Calculated properties

| Compound | Space group | System | Functional | Remark | Result |
|---|---|---|---|---|---|
| dried amorphous SiO2 surface with strained, exposed Si and a free OH density of 1.4 nm⁻² | - | Si atom (bonded to 3 O and C) of intact adsorbed SiPh(OMe)3, coverage 0.69 per nm² | r²SCAN on r²SCAN+rVV10 geometries | one small patch, and a learned potential made the glass; the surface is metastable, as it has a lower form; at best metastable, as a reacted form is lower | Bader charge of Si (ground state) 3.09 e; Bader charge of Si (with the core hole, counting its charge) 2.92 e; adsorbate's gain of Bader electrons with the core hole (which overstates the charge transfer) 0.08 |
| bare Si(111), with adatoms and rest atoms (2×2) | - | surface Si atom (bonded to 3 Si, and to O of the adsorbate; 1.1 Å below the adsorbate-free surface's top heavy atom) beside reacted MoO2Cl2 (split into ClMoO2 (on Si) and Cl (on Si)), coverage 0.65 per nm² | r²SCAN on r²SCAN+rVV10 geometries | the real surface's full reconstruction is left out; other products may be lower | Bader charge of Si (ground state) 0.82 e |
| (100) surface of Si0.5Ge0.5 with each dimer capped by OH at silicon and H at germanium, the groups alternating sides along the row | - | Si atom (in SiH3; bonded to 3 H, and to O of the surface) of reacted Si2H6 (split into SiH3 (on Si) and H4OSi (with OH from the slab, with no bond to the surface)), coverage 0.82 per nm² | r²SCAN on r²SCAN+rVV10 geometries | one random arrangement of the alloy; other products may be lower | Bader charge of Si (ground state) 2.78 e; Bader charge of Si (with the core hole, counting its charge) 2.12 e; adsorbate's gain of Bader electrons with the core hole (which overstates the charge transfer) 0.40 |
| clean β-Si3N4(0001) surface | - | Si atom (in Cl2HSi; bonded to H and 2 Cl, and to N of the surface) of reacted SiHCl3 (split into Cl2HSi (on N and Si) and Cl (on Si)), coverage 0.67 per nm² | r²SCAN on r²SCAN+rVV10 geometries | the surface is metastable, as it has a lower form; other products may be lower | Bader charge of Si (ground state) 2.83 e; Bader charge of Si (with the core hole, counting its charge) 2.25 e; adsorbate's gain of Bader electrons with the core hole (which overstates the charge transfer) 0.46 |
| amorphous HfO2 with 6.7 OH per nm² | - | Si atom (bonded to 4 I, and to 2 O of the surface) of intact adsorbed SiI4, coverage 0.84 per nm² | r²SCAN on r²SCAN+rVV10 geometries | one small patch, and a learned potential made the glass; at best metastable, as a reacted form is lower | Bader charge of Si (ground state) 2.21 e; Bader charge of Si (with the core hole, counting its charge) 1.45 e; adsorbate's gain of Bader electrons with the core hole (which overstates the charge transfer) 0.36 |
| 4H-SiC | P63mc | Be on Si's site next to S on C's site, 4H polytype, charge 0, on the C site with 4 Si at 1.89 Å and the Si site with 4 C at 1.89 to 1.90 Å, atom: Si with 3 C at 1.84 Å and 1 S at 2.17 Å, 2.2 Å from the defect | DFT-r2SCAN | - | Bader charge of Si (ground state) 2.73 e; change in the Bader charge of Si (from the perfect crystal) -0.01 e |
| NH/TiN(111) (1 ML, bulk-continuation N sites) | - | Si atom (in SiH2; bonded to 2 H, and to 2 N of the surface) of reacted SiH2I2 (split into SiH2 (on N) and 2 × I (with no bond to the surface)), coverage 1.08 per nm² | r²SCAN on r²SCAN+rVV10 geometries | an idealized termination; other products may be lower | Bader charge of Si (ground state) 2.80 e; Bader charge of Si (with the core hole, counting its charge) 2.27 e; adsorbate's gain of Bader electrons with the core hole (which overstates the charge transfer) 0.88 |